Simulation summary

formula & space group & case & functional & remark & result \\
\hline
beta-Ga2O3 & C2/m & Ti on Ga's site, on the Ga site with 6 O neighbours at a mean 2.00 Å, net spin 0 μB at charge +1 and 1 μB at charge 0 & HISS & the host also self-traps holes; such values missed their lab check & vertical luminescence energy for valence-band hole capture, initial defect charge 0 2.57 eV; vertical excitation energy from the VBM to the defect level, initial charge state +1 4.94 eV \\
gas-phase reaction Ir(EtCp)(CO)2 + OH → Ir(cyclo[C(CHCH$_3$)CHCHCHCH])(CO)$_2$ + H$_2$O & - & - & ωB97X-D3(BJ) & - & entropy of reaction at 298 K and 1 bar 21.0 J/(mol K); ΔZPVE from reactants to products -4.2 kJ/mol \\
amorphous In-Ga-Zn oxide (In:Ga:Zn = 1:1:4) & - & O atom (bonded to 2 In and 2 Zn; 3.37 Å from the defect) at an O vacancy holding one H (charge +1; as H on metal; the missing O was bonded to 2 In and 2 Zn; nearest metals In at 1.9 Å, Zn at 2.0 Å, Zn at 2.2 Å, In at 3.0 Å and Ga at 3.0 Å) & r²SCAN & such values missed their lab check; a learned potential made the glass & ¹⁷O C_Q 2.44 MHz; quadrupole asymmetry parameter η 0.42 \\
α-cristobalite SiO2(101) with 4.9 single silanols per nm² & - & reaction O-SnCl* + Sb(SiMe3)3 → O-Sn(Sb(SiMe3)2)* + SiMe3Cl (ligand swap with a co-reactant; following O-H* + SnCl2 → O-SnCl* + HCl; the grafted Sn is bonded to one O and one OH of the surface), 1.63 nm² cell & RPBE//r²SCAN+rVV10 & not checked against measurements & activation energy with respect to the adsorbed reactant 1.40 eV; apparent barrier referenced to separated reactants 1.42 eV; backward barrier from the adsorbed products 0.79 eV \\
cubic gallium phosphide (GaP) & F-43m, cubic & interstitial Ni at the Ga core of the 90° Shockley partial, Burgers vector 1/6⟨112⟩, line along ⟨110⟩, glide plane (111), core structure: glide set, with the double-period reconstruction, one defect per 15.4 Å of line & HSE06 on r²SCAN geometries & the same calculation in r2SCAN missed its lab check in Si; includes the potential of a charged line, which depends on the cell & binding energy to the dislocation (positive = attractive) for a mid-gap Fermi level, charge state +1 at the core and 0 in the bulk 0.89 eV; segregation energy to the dislocation for charge state +1, sign chosen so that positive means attraction 1.31 eV \\
zinc blende Si$_{0.5}$Ge$_{0.5}$ & F-43m, cubic & Sn$_{Ge}$-V$_{Si}$ pair, an ordered alloy, charge +1, spin 1/2, about Cs symmetry, nucleus: Si with 3 Ge at 2.39 to 2.44 Å and 1 Sn at 2.71 Å, 4.37 Å from the atom with the most spin, mean of 2 alike & HSE & sensitive to the k-mesh; rough, as it's sensitive to the k-mesh; the isotropic part lacks core polarization & ²⁹Si HFC A$_{xx}$ (principal value of smallest magnitude) -5.88 MHz; median-magnitude eigenvalue of A(²⁹Si) -6.55 MHz; largest-magnitude principal value of the ²⁹Si hyperfine tensor -11.5 MHz \\
orthorhombic lead zirconate (PbZrO$_3$) & Pbam, orthorhombic & S$_{O}$, site 4f (2 Zr neighbours, ⟨d⟩ = 2.05 Å) & HSE & - & shortest S–O bond length, q = +6 1.54 angstrom; S off-site displacement, q = +6 2.06 angstrom; shortest S–Zr bond length, q = 0 2.45 angstrom; S off-site displacement, q = 0 0.05 angstrom; shortest S–Zr bond length, q = -2 2.48 angstrom; S off-site displacement, q = -2 0.17 angstrom \\
AlN(0001) with three NH$_2$ and one NH$_3$ per four outermost Al atoms, one on each & - & surface Al atom (bonded to 3 N, and to O of the adsorbate; 1.9 Å below the adsorbate-free surface's top heavy atom) beside reacted CO2 (turned into CH2NO2 (with NH2 from the slab, on Al)), surface coverage 1.00 nm⁻² & PBEsol ΔSCF on r²SCAN+rVV10 geometries & its lab check passed, but had no case like this; the slab has an unscreened polarization field; the slab's own field lowers the top's lines by roughly 0.55 eV against the substrate's; other products may be lower & XPS chemical shift of Al 2p3/2 from the substrate component 0.18 eV \\
CH$_3$CHOH on Ru(0001) with 1.3 DMBD nm⁻² preadsorbed & - & 1.59 nm² cell, dmbd: 2,3-dimethylbutadiene & rev-vdW-DF2 & this method missed its lab check on clean surfaces; the clean surface's cell may differ in width & shift in adsorption energy vs. the clean surface (positive if weaker) 0.15 eV \\
vitreous Al$_3$O$_3$N & - & reaction Al-O + NH3 → Al-NH2 + H-O of one molecule with one Al-O bond, attack at Al bearing 5 O and 1 N, one 1.86 Å bond chosen as representative, leaving O attached to 3 Al with its other bonds 129° and 140° from it & transition-state theory on r²SCAN+rVV10 & not checked against measurements; a learned potential made the glass; other bonds change too; the search is unsure in glasses with a metal; rough, as the saddle's unstable mode wasn't resolved; no tunnelling or back reaction & base-10 logarithm of the unimolecular rate constant in s⁻¹ for reaction of the pre-reactive complex at 400 °C 3.4; base-10 logarithm of the unimolecular rate constant in s⁻¹ for reaction of the pre-reactive complex at 900 °C 7.3 \\
substitutional N on an O site near the amorphous HfO$_2$/amorphous InGaZn$_4$O$_7$ interface & - & d = 6.5 Å from interface 2 into a-InGaZn$_4$O$_7$, first shell 1 Ga / 1 In / 2 Zn & HSE & one site in one model & total spin moment in charge state +1 0.00 μB; shortest bond length of the N atom, to O, charge state +1 1.428 angstrom; IAO charge on the nitrogen atom (q = +1) -0.68 e \\
cubic platinum (Pt) & Fm-3m, cubic & solute Co on the (111) surface, Co dopant occupying a step-edge Pt lattice site, one dopant per 8.3 Å step length, non-reconstructed (332) vicinal slab, 12.8 Å terraces, close-packed B-step with a triangular microfacet & GGA-PBEsol & - & local magnetic moment on Co 2.1 μB \\
Zn$_2$SnO$_4$ (P$_{4122}$) with Ce at 3.12% of the Zn positions and a dopant density of 7.7×10^20 cm^-3 & - & uncharged dopants in a regular array, each next to 4 oxygen atoms, r2SCAN lattice as before doping, SOC ignored & r²SCAN & the same calculation in HSE06 missed its lab check; the relaxation didn't fully converge; the Fermi level is uncertain & Fermi level position with respect to the valence band edge (E$_F$ − E$_v$) 3.016 eV; absorption-edge blueshift 1.005 eV \\
interstitial F at the coincidence interface of Si-terminated NiSi2(111) with O-terminated α-quartz SiO2(0001) & - & solute coverage 1 atom per 0.88 nm², 7:4 coincidence cell, 19.1° rotation, SiO$_2$ strained 2.4% and 2.4% & GGA-PBEsol & the same calculation in r2SCAN missed its lab check; an idealized interface, with no sites tried inside the SiO2; the partner has distorted; the conductor would break within itself first; the bare oxygen-rich face may have a lower form & free-surface minus interface segregation energy per solute atom (Rice-Wang, negative = embrittling), with the solute on the NiSi$_2$ fracture surface -0.19 eV \\
interstitial H in a non-crystalline In-Ga-Zn mixed oxide (In:Ga:Zn = 5:1:3 by moles of metal) & - & 168-atom supercell, sample 5 & HSE06 (relaxed in HSE06) + transition-state theory with r²SCAN prefactors & a learned potential made the glass; the activation energy is too high, to judge by measurements; the highest saddle's energy is only estimated & log10 of the defect diffusion coefficient in cm²/s for charge state +1 at 100 °C -21.4; log10 of the defect diffusion coefficient in cm²/s for charge state +1 at 200 °C -16.9 \\
amorphous In-Ga-Zn oxide (In:Ga:Zn = 3:1:1) & - & O atom (bonded to 2 In and 1 Zn at 2.00 to 2.12 Å), defect-free, quenched sample 7 & r²SCAN & such values missed their lab check; a learned potential made the glass & ¹⁷O C_Q 5.42 MHz; quadrupole asymmetry parameter η 0.48 \\
reaction RhCl(CO)2* → RhCl(CO)* + CO* on Si-terminated MnP-type RhSi(011) (axes b < a < c) precovered with 3.8 N(CH3)2 per nm² & - & simulation cell of 1.58 nm² in the surface plane & harmonic transition-state theory on r²SCAN+rVV10//rev-vdW-DF2 & the same calculation in rev-vdW-DF2 missed its lab check on clean surfaces' barriers; may be too fast, as any rise to the separated fragments isn't counted & log10(k$_f$/s⁻¹) at 200 °C 2.2; log10(k$_f$/s⁻¹) at 300 °C 4.1; log10(k$_f$/s⁻¹) at 400 °C 5.5; common logarithm of the reaction probability per surface collision from the gas phase at 300 °C, layer blocking not included 0.0 \\
amorphous InGaZnO$_4$ with a low mass density of 5.53 g cm⁻³ & - & O atom (bonded to 2 In, 1 Ga and 1 Zn; to 1 In, 1 Ga and 1 Zn without the defect; 3.37 Å from the defect) at an O vacancy with one H 2.2 Å away (charge -1; as H on metal; the missing O was bonded to 2 In and 1 Ga; the metals nearest to the vacant site are In at 1.4 Å, In at 1.9 Å, Ga at 2.9 Å, Zn at 3.0 Å and Ga at 3.1 Å) & r²SCAN & not checked against measurements; a learned potential made the glass; it may ionize in a larger cell; metals trap two of the electrons, and in HSE06 such forms are almost never as stable as charge +1; without the cell's charged background, about 0.2 eV higher per unit of positive charge; with the core hole its sign may differ & initial-state chemical shift of the O 1s binding energy from its mean in the defect-free film -0.21 eV; O 1s binding energy shift without final-state effects, relative to the same atom in the absence of the defect -0.28 eV \\
monoclinic ordered Sc$_{0.125}$Al$_{0.875}$N & Cm, monoclinic & Br$_{N}$, ordered-alloy cell, site 2a, Al coordination number 4, mean interatomic distance to these Al atoms 1.94 Å & r²SCAN with HSE06 band edges & a further charge may be stable & most positive thermodynamically stable charge state 2 e; lowest stable charge state 0.00 e \\
N(CH$_3$)$_2$(a) → CH$_3$NCH$_2$(a) + H(a) on Si-terminated Mo$_3$Si(110) predosed to a coverage of 11.8 O atoms/nm² & - & simulation cell of 1.35 nm² in the surface plane & harmonic transition-state theory on r²SCAN+rVV10//rev-vdW-DF2 & the same calculation in rev-vdW-DF2 missed its lab check on clean surfaces' barriers; the surface itself rearranges; the layer has a lower arrangement that the search missed & log10(k$_f$/s⁻¹) at 200 °C 2.9; log10(k$_f$/s⁻¹) at 300 °C 4.6; log10(k$_f$/s⁻¹) at 400 °C 5.7 \\
bare Ir(111) & - & C atom (bonded to H and 2 C, and to Ir of the surface; C-C 1.44 to 1.48 Å, C-surface Ir 2.16 Å) of intact adsorbed Ir(acac)3, coverage 0.63 per nm² & r²SCAN on r²SCAN+rVV10 geometries & - & ground-state q$_{Bader}$(C) -0.08 e; Q$_{Bader}$ of C (final state, incl. core-hole charge) -1.12 e; Bader electron gain ΔN of the adsorbate in response to core ionization (overestimates the transferred charge) 0.87 \\
cubic BN (F-43m) with Si on 3.12% of the N sites (2.7×10²¹ cm⁻³) & - & periodic array of neutral dopants, at the undoped r2SCAN lattice, site symmetry 3m & r²SCAN & not checked against measurements; another form is close in energy, and other methods may prefer it & average linear lattice strain if the cell were allowed to relax 1.105 %; relative change in lattice parameter per unit dopant concentration 4.16 Å^3; theoretical band gap change due to dopant-induced lattice strain alone -0.043 eV \\
amorphous Nb2O5 & - & one H2O molecule, at one cell's bottleneck, in a ring of 8 Nb and 8 O atoms, centred 2.13 Å from the nearest atom of the undisturbed glass, closest contact H to O 1.68 Å, at the transition state & r²SCAN+rVV10 & a learned potential made the glass; for the intact gas, which may also react with the glass; the energy may include a settling of the glass; a lower path may be missing & 7th highest guest harmonic frequency in the frozen-host approximation 290 cm^-1; 8th highest guest harmonic frequency in the frozen-host approximation 250 cm^-1 \\
aqueous conversion of [Sn(H3SiO4)2(H2O)2] (seesaw, singlet, ligand bound by 2 O, protonated at O ×6) to [Sn(H3SiO4)2(H2O)] (trigonal pyramidal, singlet, ligand bound by 2 O, protonated at O ×6) & - & balanced by liquid water; ligand, in any protonation state: silicate & ωB97M-V/SMD//B3LYP-D4 with no outer waters & not checked against measurements & ΔG° at 25 °C -3.1 kJ/mol \\